Ti<sub>5</sub>In<sub>2</sub>Sb (I4/mmm), (100) facet, 10.4 Å thick layer
functional: r²SCAN
mean NN distance: 2.867 Å
slab thickness d between the centres of the outermost atoms: 8.782 Å
minimum interatomic distance: 2.785 Å

MnCaCl6 (C2), two-dimensional structure, 1L
functional: r2SCAN+rVV10
mean NN distance: 2.336 Å
thickness excluding van der Waals radii: 2.688 Å
lattice constant a: 6.490 Å

Nb<sub>5</sub>WMn<sub>4</sub> (P4/mmm), (110) facet, 4.3 Å thick layer
functional: r²SCAN
mean NN distance: 2.422 Å
slab thickness d between the centres of the outermost atoms: 2.359 Å
minimum interatomic distance: 2.394 Å

ThZrTiO<sub>6</sub> (Cm), (010) facet, 7.8 Å thick layer
functional: HSE
mean NN distance: 1.945 Å
slab thickness d between the centres of the outermost atoms: 6.317 Å
minimum interatomic distance: 1.729 Å

V<sub>10</sub>Co (C2/m), (001) facet, 11.1 Å thick layer
functional: r²SCAN
mean NN distance: 2.414 Å
slab thickness d between the centres of the outermost atoms: 9.911 Å
minimum interatomic distance: 2.249 Å

Zr<sub>6</sub>NbRh<sub>5</sub> (Immm), (001) facet, 20.6 Å thick layer
functional: r²SCAN
mean NN distance: 2.795 Å
slab thickness d between the centres of the outermost atoms: 18.60 Å
minimum interatomic distance: 2.652 Å

HfZr<sub>2</sub> (P6/mmm), (10-10) facet, 8.6 Å thick layer
functional: r²SCAN
mean NN distance: 2.923 Å
slab thickness d between the centres of the outermost atoms: 7.118 Å
minimum interatomic distance: 2.820 Å

RhPtGe<sub>2</sub> (Pmn2<sub>1</sub>), (010) facet, 11.1 Å thick layer
functional: r²SCAN
mean NN distance: 2.456 Å
slab thickness d between the centres of the outermost atoms: 10.14 Å
minimum interatomic distance: 2.431 Å

BaPd2Sb2 (P4/nmm), (100) surface, 4.7 Å film
functional: r²SCAN
mean NN distance: 2.734 Å
slab thickness d between the centres of the outermost atoms: 2.926 Å
minimum interatomic distance: 2.627 Å

ordered Cd<sub>0.8</sub>Zn<sub>0.2</sub>O (R3m), (11-20) facet, 3.5 Å thick layer
functional: GGA-PBEsol
mean NN distance: 2.017 Å
slab thickness d between the centres of the outermost atoms: 1.979 Å
minimum interatomic distance: 1.807 Å

FeRh<sub>2</sub>Al<sub>8</sub> (Immm), (001) facet, 5.3 Å thick layer
functional: r²SCAN
remark: not the ground state
mean NN distance: 2.489 Å
slab thickness d between the centres of the outermost atoms: 3.978 Å
minimum interatomic distance: 2.420 Å

CoAsTe (P213), (001) surface, 5.9 Å film
functional: HSE
mean NN distance: 2.349 Å
slab thickness d between the centres of the outermost atoms: 4.468 Å
minimum interatomic distance: 2.262 Å

TiAl<sub>5</sub> (C2/m), (010) facet, 8.5 Å thick layer
functional: r²SCAN
mean NN distance: 2.674 Å
slab thickness d between the centres of the outermost atoms: 6.711 Å
minimum interatomic distance: 2.659 Å

BaIrSnGe (P4/nmm), (100) facet, 8.4 Å thick layer
functional: r²SCAN
mean NN distance: 2.740 Å
slab thickness d between the centres of the outermost atoms: 7.340 Å
minimum interatomic distance: 2.390 Å

OsTe<sub>2</sub>, (010) thin film, ~13 Å thick, outermost Te replaced by S
functional: GGA-PBEsol
mean NN distance: 2.508 Å
thickness excluding van der Waals radii: 10.68 Å
distance from a substituted site to the nearest host atom in the film: 2.312 Å

CaMn<sub>2</sub>Sb<sub>2</sub> (P-3m1), (11-20) facet, 4.2 Å thick layer
functional: GGA-PBEsol
remark: not the ground state
mean NN distance: 2.691 Å
slab thickness d between the centres of the outermost atoms: 2.616 Å
minimum interatomic distance: 2.584 Å

Ca<sub>2</sub>MnBiO<sub>6</sub> (C2/m), (010) facet, 5.6 Å thick layer
functional: r²SCAN
remark: not the ground state
mean NN distance: 1.968 Å
slab thickness d between the centres of the outermost atoms: 4.478 Å
minimum interatomic distance: 1.664 Å

Eu<sub>2</sub>CN<sub>2</sub>Cl<sub>2</sub> (C2/m), (100) facet, 4.7 Å thick layer
functional: GGA-PBEsol
mean NN distance: 1.978 Å
slab thickness d between the centres of the outermost atoms: 3.179 Å
minimum interatomic distance: 1.236 Å

Fe<sub>3</sub>PtNi<sub>2</sub> (Cmmm), (100) facet, 5.4 Å thick layer
functional: GGA-PBEsol
mean NN distance: 2.455 Å
slab thickness d between the centres of the outermost atoms: 3.671 Å
minimum interatomic distance: 2.397 Å

Ba<sub>2</sub>CaIn<sub>2</sub>Sb<sub>4</sub> (C2/m), (010) facet, 5.1 Å thick layer
functional: r²SCAN
mean NN distance: 3.043 Å
slab thickness d between the centres of the outermost atoms: 2.871 Å
minimum interatomic distance: 2.801 Å

body-centered tetragonal Ga, (110) facet, 10.0 Å thick layer
functional: r²SCAN
mean NN distance: 2.829 Å
slab thickness d between the centres of the outermost atoms: 8.068 Å
minimum interatomic distance: 2.820 Å

Pd<sub>4</sub>AgSn, (100) thin film, around 8 Å in thickness, indices relative to the ordered structure's axes, outermost Pd exchanged for Ni
functional: GGA-PBEsol
mean NN distance: 2.530 Å
thickness excluding van der Waals radii: 6.353 Å
distance from a substituted site to the nearest host atom in the film: 2.475 Å

VMo2 (C2/m), (001) surface, 4.4 Å film
functional: r²SCAN
mean NN distance: 2.494 Å
slab thickness d between the centres of the outermost atoms: 2.030 Å
minimum interatomic distance: 2.494 Å

BaLaZn2Si2 (P-3m1), (11-20) surface, 6.4 Å film
functional: r²SCAN
mean NN distance: 2.696 Å
slab thickness d between the centres of the outermost atoms: 4.833 Å
minimum interatomic distance: 2.395 Å